Simulation summary

Cu6MoZr (Pmm2) was studied in DFT (PBE), where its formation energy equals 0.07 eV/atom.
Within PET-OMat-S (machine-learned potential), Hf2CsP2 (I4/mmm) is found to have a formation energy of -0.74 eV/atom.
Within MACE-MPA-0 (machine-learned potential), Ti2MgCaO6 (I-42m) is found to have a formation energy of -3.07 eV/atom.
Nb4Ta2AsP5 (Imm2) was studied in r2SCAN meta-GGA, where its formation energy equals -1.01 eV/atom.
Within DFT (PBE), ordered Sc0.5Ga0.25Al0.25N (P4/mmm) is found to have a formation energy of -1.13 eV/atom.
Within PET-OMat-S (machine-learned potential), Sn7Zr10 (P-31m) is found to have a formation energy of -0.59 eV/atom.
Within PET-OMat-S (machine-learned potential), ordered LiI0.5Br0.5 (P4/mmm) is found to have a formation energy of -1.45 eV/atom.
Within PET-OMat-S (machine-learned potential), Ca2CuS3 (P-6) is found to have a formation energy of -1.10 eV/atom.
Within DFT (PBEsol), ordered PbHf0.5Ti0.5O3 (I4mm) is found to have a formation energy of -2.47 eV/atom.
CuNaO2 (Cmc2_1) was studied in PBE+D3 (remark: doubtful: it includes the strain energy of another functional's geometry), where its formation energy equals -0.96 eV/atom.
Within DFT-LDA, ZrMo3S8 (P-6m2) is found to have a formation energy of -1.24 eV/atom.
Within rev-vdW-DF2, Ga4Sb3Bi (P-4m2) (remark: doubtful: it includes the strain energy of another functional's geometry) is found to have a formation energy of -0.09 eV/atom.